Computed values

MoW2Si6 (space group C222) | PET-OMat-S (machine-learned potential) | formation energy from the elements: -0.33 eV per atom
Zr5Hf2CN6 (space group Cm) | PET-OMat-S (machine-learned potential) | formation energy from the elements: -1.72 eV per atom
SnGe (space group I-4m2) | DFT-PBE | formation energy from the elements: 0.16 eV per atom
Ru2TaTi (space group P4/mmm) | DFT-PBEsol | formation energy from the elements: -0.52 eV per atom
barium iron niobate (Ba2FeNbO6) (space group P4/mmm) | r2SCAN+rVV10 (remark: not the ground state; doubtful: it includes the strain energy of another functional's geometry) | formation energy from the elements: -2.89 eV per atom
GaCa2Sb (space group Amm2) | LAK | formation energy from the elements: -0.70 eV per atom
VHfO4 (space group P-421m), spins ferromagnetic | TPSS (remark: doubtful: it includes the strain energy of another functional's geometry) | formation energy from the elements: -2.90 eV per atom
CaBaF2I2 (space group R3m) | SevenNet-l3i5 (machine-learned potential) | formation energy from the elements: -2.76 eV per atom
HgNi2Pr (space group Pnma) | DFT-PBE | formation energy from the elements: -0.17 eV per atom
CsNbO3 (space group R3m) | DFT-PBE | formation energy from the elements: -2.35 eV per atom
CdBe3S2Te2 (space group R3m) | MACE-MPA-0 (machine-learned potential) | formation energy from the elements: -0.51 eV per atom
La2NiSiO6 (space group P4/mmm) | WC (remark: not the ground state; doubtful: it includes the strain energy of another functional's geometry) | formation energy from the elements: -2.82 eV per atom